Relaxed structures from a DFT study of P on B's site at the As core of the 90° Shockley partial in BAs (F-43m)

They can include metastable forms and reference structures, such as a clean host or a free molecule. Learned potentials proposed many of the starting structures, and made any amorphous part.

The defect in the dipole's cell (As288B287P, charge +2), relaxed in r2SCAN:
576
Lattice="16.5858 -16.6472 0.0114 18.557 16.6472 -0.0169 0 0 13.5337" pbc="T T T"
As 17.336 -14.202 0.027
B 19.25 -13.498 0.027
As 13.305 -11.42 0.015
As 19.153 -11.426 0.018
B 15.252 -10.728 0.018
B 21.07 -10.713 0.011
As 9.286 -8.671 0.014
As 21.03 -8.662 0.008
As 15.206 -8.645 0.014
B 17.16 -7.964 0.013
As 17.17 -5.887 0.012
B 24.899 -5.313 0.009
B 7.258 -5.174 0.011
B 13.259 -5.171 0.009
B 19.128 -5.208 0.009
As 24.904 -3.293 0.015
As 30.618 -3.185 0.008
As 7.19 -3.081 0.005
As 13.335 -3.083 0.01
As 19.204 -3.132 0.01
B 26.817 -2.595 0.04
B 21.167 -2.46 0.004
B 3.219 -2.432 0.028
B 15.345 -2.413 0.011
As 32.35 -0.359 0
As 15.563 -0.336 0.025
B 0.998 0.356 0.038
B 17.543 0.351 0.008
As 23.755 2.319 0.001
As 17.792 2.425 0.012
As 30.029 2.426 -0.001
As 6.493 2.484 0.009
As 12.065 2.554 0.024
B 25.869 2.963 -0.005
B 19.784 3.113 0.01
B 31.968 3.149 0.004
B 14 3.18 0.009
As 25.87 5.116 0.011
As 14.078 5.234 0.008
As 19.894 5.19 0.008
B 16.021 5.907 0.005
B 21.88 5.864 0.011
B 27.862 5.856 0.002
As 16.052 7.972 0.006
As 21.91 7.954 0.008
B 12.186 8.65 0.009
B 23.879 8.645 0.009
B 17.995 8.662 0.004
As 12.168 10.696 0.02
As 17.974 10.736 0.004
As 23.862 10.745 0.004
B 14.089 11.399 0.004
B 19.916 11.43 0.004
As 19.837 13.509 0.006
B 15.932 14.191 0.001
As 2.995 -0.34 0.068
B 6.744 0.39 0.081
B 11.602 0.569 0.295
B 9.948 0.563 0.994
As 9.326 2.539 1.53
As 10.301 -3.006 1.592
B 7.366 5.964 1.644
As 14.424 -14.2 1.716
B 16.35 -13.495 1.718
As 16.243 -11.421 1.711
As 22.041 -11.4 1.695
B 12.303 -10.732 1.709
B 18.177 -10.733 1.709
As 18.131 -8.661 1.704
As 23.929 -8.651 1.678
As 12.257 -8.639 1.7
B 8.294 -7.966 1.708
B 20.069 -7.975 1.701
B 25.875 -8 1.694
B 14.223 -7.95 1.708
As 25.863 -5.97 1.702
As 14.23 -5.861 1.707
As 20.074 -5.914 1.701
As 8.29 -5.84 1.698
B 27.789 -5.268 1.727
B 16.207 -5.189 1.706
B 22.016 -5.25 1.694
B 10.278 -5.125 1.651
As 22.063 -3.195 1.696
As 27.751 -3.213 1.746
As 4.245 -3.107 1.721
As 16.284 -3.108 1.711
B 24.002 -2.568 1.702
B 29.663 -2.521 1.712
B 6.202 -2.369 1.731
B 12.379 -2.353 1.684
B 18.268 -2.428 1.704
As 24.183 -0.532 1.699
As 18.452 -0.351 1.705
As 29.655 -0.444 1.69
B 20.438 0.334 1.685
B 14.685 0.366 1.728
B 33.254 0.36 1.7
As 14.899 2.445 1.703
As 20.74 2.401 1.696
As 3.644 2.453 1.713
As 26.979 2.494 1.723
B 16.86 3.127 1.702
B 22.792 3.056 1.696
B 29.002 3.118 1.702
B 5.525 3.191 1.691
B 11.179 3.304 1.683
As 16.967 5.202 1.698
As 22.866 5.15 1.697
As 28.899 5.204 1.697
As 11.204 5.309 1.692
B 24.87 5.814 1.707
B 13.142 5.94 1.695
B 18.931 5.889 1.697
As 24.884 7.944 1.699
As 13.155 7.981 1.699
As 18.967 7.968 1.696
B 15.088 8.664 1.695
B 20.928 8.657 1.697
As 15.066 10.724 1.695
As 20.911 10.744 1.697
B 16.992 11.425 1.695
B 22.867 11.45 1.697
As 16.916 13.497 1.693
B 18.833 14.202 1.695
As 18.632 16.297 1.701
As 12.723 -0.28 1.769
P 27.484 0.227 1.849
B 3.969 0.373 1.773
As 6.034 -0.27 1.869
As 9.844 -0.237 3.028
B 9.399 -2.301 3.293
B 8.354 3.273 3.25
As 8.331 5.297 3.316
As 17.34 -14.2 3.412
B 19.252 -13.492 3.412
As 13.308 -11.422 3.404
As 19.153 -11.425 3.402
B 15.254 -10.729 3.404
B 21.074 -10.725 3.394
As 9.285 -8.674 3.4
As 21.032 -8.669 3.391
As 15.208 -8.648 3.399
B 17.161 -7.966 3.397
B 22.964 -7.989 3.377
B 11.256 -7.946 3.388
As 22.956 -5.952 3.386
As 17.172 -5.89 3.396
As 11.255 -5.829 3.371
B 24.898 -5.324 3.394
B 13.248 -5.156 3.399
B 19.13 -5.209 3.393
B 7.308 -5.114 3.399
As 24.894 -3.31 3.395
As 30.632 -3.187 3.406
As 13.303 -3.06 3.409
As 19.203 -3.137 3.393
As 7.296 -2.977 3.395
B 21.166 -2.463 3.388
B 3.203 -2.436 3.405
B 15.328 -2.406 3.406
As 21.327 -0.389 3.371
As 32.371 -0.358 3.404
As 2.979 -0.341 3.421
As 15.539 -0.329 3.446
B 23.295 0.254 3.362
B 30.412 0.349 3.396
B 1.006 0.358 3.403
B 11.784 0.395 3.444
B 17.539 0.353 3.415
As 23.74 2.312 3.392
As 17.794 2.426 3.395
As 30.033 2.424 3.4
As 12.028 2.483 3.373
As 6.471 2.553 3.397
B 25.873 2.942 3.45
B 13.975 3.145 3.39
B 19.789 3.112 3.386
B 31.973 3.148 3.393
As 25.869 5.105 3.41
As 14.065 5.214 3.386
As 19.898 5.192 3.387
B 16.014 5.894 3.387
B 21.886 5.869 3.384
B 27.862 5.85 3.394
B 10.253 5.969 3.374
As 10.249 7.995 3.384
As 16.047 7.963 3.386
As 21.918 7.964 3.385
B 12.189 8.655 3.388
B 17.991 8.656 3.387
B 23.894 8.663 3.386
As 12.175 10.697 3.397
As 17.971 10.731 3.386
As 23.888 10.778 3.384
B 14.096 11.399 3.389
B 19.911 11.426 3.387
As 19.83 13.504 3.386
B 15.943 14.191 3.388
B 26.793 -2.592 3.468
B 6.923 0.558 3.694
As 26.427 -0.588 3.763
B 8.567 0.552 4.404
As 9.193 2.519 4.93
As 10.287 -3.005 5.042
As 24.141 -0.556 5.007
B 7.373 5.952 5.031
As 14.421 -14.206 5.107
B 16.349 -13.499 5.106
As 16.242 -11.424 5.098
As 22.038 -11.391 5.094
B 12.291 -10.742 5.093
B 18.177 -10.734 5.095
As 18.131 -8.662 5.09
As 23.933 -8.655 5.065
As 12.254 -8.647 5.082
B 8.291 -7.968 5.091
B 14.22 -7.956 5.088
B 20.069 -7.976 5.084
B 25.872 -7.99 5.085
As 25.865 -5.96 5.092
As 14.232 -5.868 5.086
As 20.074 -5.915 5.085
As 8.289 -5.846 5.087
B 27.8 -5.298 5.106
B 16.209 -5.193 5.087
B 22.015 -5.25 5.079
B 10.271 -5.126 5.068
As 27.782 -3.264 5.124
As 22.057 -3.201 5.083
As 4.225 -3.125 5.089
As 16.292 -3.114 5.089
B 23.994 -2.577 5.081
B 29.654 -2.497 5.082
B 6.161 -2.372 5.085
B 18.277 -2.428 5.086
B 12.331 -2.348 5.121
As 18.474 -0.353 5.092
As 29.501 -0.402 5.053
B 20.453 0.338 5.074
B 3.85 0.37 5.13
B 14.565 0.373 5.148
B 33.283 0.357 5.091
As 27.01 2.326 5.148
As 14.884 2.444 5.092
As 20.736 2.408 5.076
As 3.641 2.459 5.095
B 16.856 3.123 5.083
B 22.769 3.075 5.068
B 28.974 3.093 5.1
B 5.529 3.211 5.094
B 11.13 3.177 5.058
As 11.178 5.237 5.062
As 16.965 5.201 5.081
As 22.857 5.162 5.075
As 28.889 5.18 5.085
B 24.857 5.834 5.086
B 13.122 5.906 5.075
B 18.931 5.885 5.078
As 13.144 7.961 5.077
As 18.967 7.964 5.078
As 24.879 7.951 5.076
B 15.084 8.646 5.075
B 20.927 8.65 5.078
As 15.068 10.706 5.074
As 20.907 10.736 5.077
B 16.994 11.418 5.078
B 22.86 11.437 5.076
As 16.924 13.492 5.078
B 18.843 14.2 5.082
As 18.664 16.297 5.089
As 5.8 -0.289 5.176
As 12.491 -0.257 5.244
B 27.533 0.279 5.263
As 8.673 -0.268 6.409
B 9.137 -2.332 6.668
B 23.392 0.294 6.732
B 30.411 0.301 6.735
As 23.738 2.357 6.748
B 8.351 3.253 6.661
As 8.323 5.28 6.718
As 17.342 -14.202 6.801
B 19.254 -13.495 6.798
As 13.292 -11.437 6.787
As 19.157 -11.422 6.788
B 15.243 -10.735 6.789
B 21.074 -10.706 6.78
As 9.282 -8.679 6.783
As 15.202 -8.651 6.783
As 21.038 -8.651 6.777
B 11.254 -7.962 6.77
B 17.157 -7.966 6.782
B 22.974 -7.969 6.76
As 11.267 -5.853 6.752
As 17.17 -5.888 6.782
As 22.977 -5.921 6.769
B 24.922 -5.267 6.782
B 7.258 -5.173 6.778
B 13.257 -5.174 6.777
B 19.13 -5.206 6.777
As 24.947 -3.218 6.789
As 30.634 -3.214 6.762
As 7.189 -3.08 6.773
As 13.334 -3.085 6.778
As 19.206 -3.131 6.78
B 26.889 -2.591 6.841
B 21.172 -2.453 6.772
B 3.22 -2.434 6.798
B 15.344 -2.414 6.779
As 21.374 -0.379 6.751
As 32.362 -0.371 6.764
As 3.001 -0.34 6.845
As 15.564 -0.336 6.792
B 1.011 0.356 6.819
B 6.743 0.39 6.85
B 17.548 0.351 6.776
As 17.794 2.425 6.776
As 30.009 2.376 6.788
As 6.494 2.484 6.777
As 12.066 2.553 6.79
B 25.822 3.003 6.777
B 19.787 3.112 6.77
B 31.95 3.131 6.784
B 14 3.181 6.774
As 25.851 5.122 6.77
As 14.079 5.234 6.772
As 19.894 5.19 6.772
B 27.842 5.843 6.769
B 10.252 5.944 6.75
B 16.022 5.907 6.771
B 21.88 5.863 6.771
As 10.249 7.976 6.757
As 16.052 7.971 6.771
As 21.91 7.953 6.771
B 12.19 8.638 6.771
B 23.879 8.643 6.772
B 17.996 8.659 6.77
As 12.176 10.678 6.781
As 17.975 10.733 6.771
As 23.861 10.744 6.769
B 14.099 11.38 6.76
B 19.917 11.428 6.772
As 19.839 13.506 6.776
B 15.94 14.182 6.764
As 27.184 -0.594 7.099
B 11.601 0.569 7.061
B 9.948 0.562 7.761
As 29.471 -0.547 8.33
As 9.327 2.538 8.296
As 23.929 -8.653 8.445
B 10.277 -5.125 8.418
As 10.3 -3.007 8.359
As 24.201 -0.415 8.448
B 11.18 3.301 8.45
B 7.366 5.963 8.411
As 14.416 -14.211 8.484
B 16.345 -13.499 8.486
As 16.24 -11.425 8.479
As 22.042 -11.4 8.462
B 12.259 -10.78 8.474
B 18.176 -10.731 8.476
As 12.235 -8.668 8.467
As 18.134 -8.657 8.472
B 8.29 -7.965 8.474
B 14.208 -7.967 8.474
B 20.075 -7.965 8.468
B 25.872 -8.007 8.458
As 25.865 -5.978 8.466
As 14.223 -5.871 8.474
As 20.086 -5.899 8.468
As 8.289 -5.84 8.464
B 27.798 -5.328 8.5
B 16.202 -5.194 8.473
B 22.033 -5.223 8.462
As 27.79 -3.304 8.529
As 22.096 -3.155 8.464
As 4.245 -3.109 8.489
As 16.282 -3.111 8.478
B 29.688 -2.575 8.46
B 24.048 -2.498 8.474
B 6.202 -2.37 8.499
B 12.378 -2.353 8.451
B 18.267 -2.428 8.471
As 18.459 -0.352 8.471
As 12.724 -0.28 8.535
B 20.453 0.338 8.455
B 33.234 0.348 8.467
B 3.973 0.373 8.545
B 14.685 0.367 8.494
As 26.737 2.307 8.509
As 14.9 2.446 8.469
As 20.739 2.407 8.462
As 3.647 2.453 8.481
B 28.877 2.98 8.467
B 16.863 3.128 8.468
B 22.778 3.07 8.463
B 5.527 3.191 8.459
As 28.832 5.119 8.46
As 16.968 5.203 8.465
As 22.86 5.16 8.464
As 11.205 5.306 8.458
B 24.861 5.828 8.473
B 13.143 5.936 8.461
B 18.932 5.888 8.464
As 24.879 7.948 8.464
As 13.157 7.975 8.466
As 18.968 7.967 8.464
B 15.088 8.661 8.463
B 20.929 8.654 8.464
As 15.066 10.72 8.464
As 20.911 10.741 8.465
B 16.992 11.42 8.462
B 22.867 11.447 8.465
As 16.913 13.49 8.46
B 18.83 14.198 8.465
As 18.622 16.292 8.475
As 6.035 -0.271 8.639
B 26.17 0.281 8.612
As 9.844 -0.237 9.795
B 8.355 3.271 10.017
B 22.965 -7.985 10.142
As 11.253 -5.832 10.136
B 9.399 -2.301 10.059
As 32.277 -0.378 10.127
B 23.307 0.288 10.136
B 30.24 0.308 10.116
As 29.977 2.385 10.142
As 12.029 2.483 10.14
B 31.935 3.122 10.146
As 8.331 5.294 10.082
B 10.253 5.964 10.14
As 10.249 7.988 10.149
As 17.339 -14.202 10.177
B 19.252 -13.493 10.178
As 13.286 -11.443 10.164
As 19.154 -11.425 10.167
B 15.24 -10.741 10.166
B 21.074 -10.724 10.159
As 9.28 -8.681 10.162
As 15.201 -8.656 10.163
As 21.034 -8.666 10.157
B 11.248 -7.951 10.153
B 17.157 -7.969 10.162
As 17.172 -5.89 10.161
As 22.962 -5.945 10.151
B 24.903 -5.318 10.151
B 13.245 -5.159 10.165
B 19.13 -5.205 10.158
B 7.308 -5.115 10.166
As 24.913 -3.296 10.157
As 30.623 -3.196 10.179
As 13.301 -3.061 10.175
As 19.208 -3.131 10.158
As 7.297 -2.978 10.162
B 26.822 -2.604 10.219
B 21.17 -2.451 10.154
B 3.2 -2.438 10.173
B 15.326 -2.407 10.173
As 21.341 -0.374 10.153
As 2.974 -0.344 10.189
As 15.54 -0.33 10.21
B 0.997 0.356 10.17
B 11.784 0.396 10.21
B 17.541 0.353 10.181
As 23.717 2.35 10.181
As 17.796 2.427 10.163
As 6.473 2.551 10.164
B 25.814 3.008 10.212
B 13.976 3.145 10.157
B 19.791 3.113 10.158
As 25.847 5.123 10.183
As 14.066 5.214 10.155
As 19.898 5.192 10.157
B 27.841 5.841 10.156
B 16.014 5.895 10.156
B 21.886 5.868 10.158
As 16.046 7.964 10.156
As 21.918 7.963 10.155
B 12.192 8.638 10.16
B 17.991 8.655 10.156
B 23.894 8.662 10.156
As 12.179 10.672 10.174
As 17.969 10.73 10.155
As 23.888 10.777 10.153
B 14.092 11.392 10.162
B 19.91 11.423 10.155
As 19.826 13.502 10.154
B 15.93 14.185 10.151
As 26.549 -0.596 10.417
B 6.925 0.557 10.462
B 8.568 0.552 11.171
As 9.194 2.519 11.697
As 23.931 -8.66 11.829
As 12.253 -8.647 11.845
B 20.068 -7.977 11.849
B 25.87 -7.997 11.846
As 20.073 -5.915 11.849
B 22.015 -5.249 11.842
B 10.271 -5.126 11.833
As 22.059 -3.197 11.844
As 10.288 -3.005 11.808
B 24 -2.592 11.84
As 24.196 -0.568 11.764
B 20.446 0.339 11.847
B 33.221 0.355 11.828
B 28.965 3.1 11.845
B 11.13 3.177 11.826
As 11.178 5.237 11.83
As 16.965 5.201 11.849
As 28.886 5.185 11.842
B 7.372 5.949 11.796
B 13.122 5.905 11.846
B 18.931 5.885 11.848
As 18.966 7.964 11.847
B 15.081 8.649 11.848
B 20.927 8.65 11.847
As 15.063 10.712 11.85
As 20.907 10.736 11.845
B 16.988 11.422 11.846
B 22.86 11.437 11.844
As 16.914 13.497 11.845
B 18.835 14.2 11.846
As 18.632 16.294 11.84
As 14.408 -14.206 11.856
B 16.341 -13.503 11.864
As 16.238 -11.427 11.859
As 22.037 -11.393 11.859
B 12.289 -10.742 11.854
B 18.174 -10.736 11.858
As 18.129 -8.663 11.854
B 8.291 -7.968 11.856
B 14.22 -7.956 11.853
As 25.86 -5.97 11.852
As 14.232 -5.868 11.851
As 8.289 -5.846 11.853
B 27.793 -5.303 11.871
B 16.209 -5.193 11.852
As 27.766 -3.27 11.892
As 4.224 -3.126 11.856
As 16.292 -3.114 11.854
B 29.633 -2.494 11.862
B 6.162 -2.373 11.852
B 18.275 -2.428 11.851
B 12.33 -2.348 11.887
As 18.473 -0.351 11.86
As 29.436 -0.407 11.858
As 5.8 -0.29 11.942
B 27.504 0.299 11.943
B 3.85 0.369 11.893
B 14.565 0.373 11.914
As 27.002 2.341 11.865
As 14.884 2.444 11.859
As 20.733 2.408 11.856
As 3.64 2.458 11.86
B 16.856 3.123 11.851
B 22.765 3.075 11.863
B 5.529 3.209 11.86
As 22.857 5.163 11.856
B 24.855 5.839 11.859
As 13.144 7.959 11.852
As 24.878 7.954 11.853
As 12.491 -0.257 12.01
As 8.674 -0.268 13.175
B 9.138 -2.332 13.435
B 8.351 3.253 13.428
B 11.261 -7.956 13.535
B 22.964 -7.985 13.524
As 22.958 -5.947 13.534
As 11.269 -5.849 13.518
As 26.496 -0.571 13.521
As 21.368 -0.385 13.523
B 23.372 0.255 13.521
B 30.391 0.351 13.501
As 8.322 5.281 13.485
B 10.251 5.947 13.518
As 10.248 7.98 13.524
